We ran rev-vdW-DF2 on the reaction RuCl2(CO)3* → RuCl(CO)3* + Cl* on Ru/Si-terminated CsCl-type RuSi(110) precovered with 4.1 I per nm² (0.97 nm² cell) (remark: this method missed its lab check on clean surfaces' barriers) and found that its activation barrier from the adsorbed reactant is 0.84 eV. When the nearest metal to an H on metal at an O vacancy holding two H (charge +2) in gallium zinc oxide (amorphous, 1 Ga per 1 Zn) is calculated with LAK ΔSCF on r2SCAN geometries (remark: not checked against measurements; a learned potential made the glass; without the cell's charged background, about 0.2 eV higher per unit of positive charge; some sites include a lasting rearrangement of the glass), the core-level Ga 2p binding-energy shift (relative to its element's mean in the defect-free film, mean over 7 sites where that is Ga) is 0.43 eV, the core-level Ga 2p binding-energy shift (relative to its element's mean in the defect-free film, lowest of 7 sites where that is Ga) is 0.06 eV and the core-level Ga 2p binding-energy shift (relative to its element's mean in the defect-free film, highest of 7 sites where that is Ga) is 0.68 eV. We ran r2SCAN+rVV10 on the band of the Si-O stretch of O bonded to Al and Si (mixed with the Al-O stretch of O bonded to Al and Si; one mode per cell) at the reacting site after the step O-H* + SiMe3(NMe2) → O-SiMe3* + HNMe2 on AlN(10-10) with OH and H coadsorbed one per site on all first-layer Al and N atoms respectively (0.9 nm² cell) (remark: the product may have lower forms) and found that its mean length of the stretching bonds is 1.641 Å, its Cartesian force constant between the bond's two atoms (along the bond) is 24.7 eV/Å² and its share of the named motion in the band is 60 %. When a platinum interstitial defect (Ptᵢ) in wurtzite GaN (charge +3, spin 1/2, about C1 symmetry, nucleus: Ga with 4 N at 1.82 to 2.22 Å, 1 Pt at 2.40 Å and 2 Ga at 2.63 to 2.73 Å, 2.4 Å from the atom with the most spin) is calculated with DD-PBE0 on HSE06 geometries (remark: this charge is never the stable one; the isotropic part lacks core polarization), the isotropic ⁶⁹Ga hyperfine coupling a is -64.9 MHz and the axial ⁶⁹Ga hyperfine coupling b (A∥ = a + 2b) is 3.90 MHz. We ran r²SCAN on bulk diffusion of B in Ru (remark: this method missed its lab check) and found that its activation energy including any defect formation is 1.75 eV. When an O atom (bonded to 2 In and 2 Zn; 3.18 Å from the defect) at interstitial H (charge +1; as a hydroxyl; nearest metals Zn at 2.4 Å, Zn at 2.4 Å, Zn at 2.5 Å, In at 2.8 Å and Ga at 2.8 Å) in amorphous InGaZnO_x (In/Ga/Zn molar ratio 1/3/6) is calculated with LAK on r2SCAN geometries (remark: such values missed their lab check; a learned potential made the glass; includes a lasting rearrangement of the glass), the quadrupole coupling C_Q of ¹⁷O is -3.09 MHz. We ran PBE0-D3(BJ)/SMD//B3LYP-D4 with no outer waters on the aqueous conversion of [Mo(C4H3O6)(OH)(H2O)2] (octahedral, triplet, ligand bound by 1 alcohol O and 2 carboxyl O, protonated at alcohol O) to [Mo(C4H4O6)(OH)2(H2O)] (octahedral, triplet, ligand bound by 1 alcohol OH and 2 carboxyl O, protonated at alcohol O and coordinated alcohol O) (balanced by liquid water; ligand, in any protonation state: L-tartrate) (remark: not checked against measurements) and found that its standard Gibbs energy change at 25 °C is 8.0 kJ/mol. We ran ωB97M-V/SMD//B3LYP-D4 with 12 explicit outer waters on [VO(C₆H₄O₂)(OH)₂]⁻(aq) (square pyramidal, singlet, ligand bound by 2 phenolic O; ligand, in any protonation state: catecholate) and found that its total intrinsic atomic orbital charge on the outer waters is -0.21 e. We ran HSE06-D3(BJ)//r2SCAN+rVV10 on the reaction SnH3* + H* → SnH2* + H2(g) (elimination from an adsorbed fragment; the group's H leaves with the other site's H) at two bonded surface atoms (Si-SnH3 and Si-H) on Si(110) with all other surface sites terminated by H (1.25 nm² cell) (remark: its k-points omit Γ, so the gap may be too wide) and found that its calculated gap of the thin slab with its surface states (before the step) is 2.49 eV, its highest occupied level of the slab (before the step, relative to vacuum) is -5.59 eV, its lowest unoccupied level of the slab (before the step, relative to vacuum) is -3.10 eV and its calculated gap of the thin slab with its surface states (at the transition state) is 1.60 eV. When an N atom (in C3H8N; bonded to 2 C, and to Ti of the surface) of reacted Ti(NEtMe)4 (split into C9H24N3Ti (on Si and Ti) and C3H8N (on Ti)) on TiSi₂(001) (Strukturbericht C54, clean surface) (coverage 0.64 per nm²) is calculated with RPBE ΔSCF on r2SCAN+rVV10 geometries (remark: not checked against measurements; the thin slab distorts; the surface is metastable, as it has a lower form; other products may be lower), the core-level N 1s binding-energy shift (relative to N bonded to 2 C and Ti in gaseous Ti(NEtMe)4, after adding the adsorbate-free surface's work function) is -1.36 eV. When a hydrogen interstitial defect complexed with a boron vacancy defect (Hᵢ–v_B) in cubic BN (charge -2, C3v symmetry, atom: the defect's H, with 1 N as neighbours) is calculated with r²SCAN, the single-atom (Einstein) wavenumber (stiffest axis, with all other atoms held) is 2778 cm-1, the single-atom (Einstein) wavenumber (middle axis, with all other atoms held) is 1174 cm-1 and the single-atom (Einstein) wavenumber (softest axis, with all other atoms held) is 1152 cm-1. When Hf(N(CH3)2)3 adsorbed on Si-terminated HfSi(210) (axes b < c < a) is calculated with optB88-vdW//rev-vdW-DF2 (remark: the same calculation in rev-vdW-DF2 missed its lab check), the formation energy (against Hf(s), CH4(g), NH3(g) and H2(g)) is 1.15 eV. We ran LAK on r2SCAN geometries on an O atom (bonded to 3 In; 3.19 Å from the defect) at interstitial H (charge -1; as a hydroxyl; nearest metals Zn at 2.5 Å, In at 2.8 Å, In at 3.0 Å, In at 3.1 Å and Zn at 3.2 Å) in amorphous InGaZnO_x (In/Ga/Zn molar ratio 2/1/2) (remark: such values missed their lab check; a learned potential made the glass; metals trap two of the electrons, and in HSE06 such forms are almost never as stable as charge +1) and found that its quadrupole coupling C_Q of ¹⁷O is 2.66 MHz. We ran r2SCAN+rVV10//rev-vdW-DF2 on the reaction C2H6* → C2H5* + H* on Si-terminated Mo5Si3(110) (remark: not checked against measurements) and found that its reaction energy (each species adsorbed separately) is -0.35 eV. We ran HISS on Si on Zn's site near the interface of amorphous Al2O3 on ZnO(11-20) (2.4 Å into the ZnO from interface 1) (remark: one site in one model; shallow levels aren't counted) and found that its stable charge across the gap of ZnO is 2 e. When an O atom (bonded to 4 In; 3.71 Å from the defect) at an O vacancy (charge +2; the missing O was bonded to 2 In and 1 Ga; nearest metals Ga at 1.9 Å, In at 2.5 Å, In at 2.8 Å, In at 3.2 Å and In at 3.6 Å) in indium gallium oxide (amorphous, 2 In per 1 Ga) is calculated with r²SCAN (remark: such values missed their lab check; a learned potential made the glass; includes a lasting rearrangement of the glass), the quadrupole coupling C_Q of ¹⁷O is 2.32 MHz and the field-gradient asymmetry η is 0.50.